LaSc3 [No. 187]; r2SCAN; mean Bader charge on lanthanum atoms -0.28 e
Nb2RuB2 [No. 128]; r2SCAN; mean Bader charge on niobium atoms 1.38 e; mean Bader charge on ruthenium atoms -0.65 e; mean Bader charge on boron atoms -1.05 e
Ti5Si2P2 [No. 64]; r2SCAN; mean Bader charge on titanium atoms 1.30 e; mean Bader charge on silicon atoms -1.53 e; mean Bader charge on phosphorus atoms -1.73 e
Gd3Sb5O12 [No. 217]; r2SCAN; mean Bader charge on gadolinium atoms 2.21 e; mean Bader charge on antimony atoms 1.90 e; mean Bader charge on oxygen atoms -1.34 e